Compound	Space group	Case	Method	Remark	Result
film of rhombohedral MoS2(0001) on cubic PbTe(100)	-	-	r2SCAN+rVV10 with HSE06 band edges	this method missed its lab check	ΔE_c (film relative to the substrate) 0.36 eV
cubic BaSrAuSb	F-43m	-	r2SCAN+rVV10 and r2SCAN	-	polaron effective mass m_p* (holes) 0.26 mₑ
rhombohedral Sr3P2O8(01-12) deposited on orthorhombic La3TaO7(001)	-	-	r2SCAN+rVV10	-	separation work 1.36 J/m²; interface dipole potential step ΔV 0.24 eV
K3BiHg2O6	C2/m	-	DFT (r2SCAN)	-	magnitude of e²qQ/h at the Hg site 515 MHz; highest-frequency Hg NQR line 259 MHz
monoclinic Ca4LaO(BO3)3	Cm	praseodymium-for-calcium substitution (Pr_Ca), 4b site (0.13, 0.32, 0.34), under growth conditions most favorable to the defect	r2SCAN with HSE06 band edges	further charges may be stable	defect formation energy E^f for a mid-gap Fermi level -0.64 eV
orthorhombic Sc3Pt	Cmcm	-	DFT (r2SCAN)	-	zz component of the Pt electric-field-gradient tensor in its principal axis system 34.3 ×10²¹ V/m²; asymmetry parameter of the electric field gradient at Pt 0.34
orthorhombic MnMoN2	Pbcm	-	DFT (r2SCAN)	-	T_N 335 K
film of hexagonal K3Bi(0001) on trigonal ZrS2(0001)	-	-	r2SCAN+rVV10 with HSE06 band edges	this method missed its lab check	ΔE_c (film relative to the substrate) -0.23 eV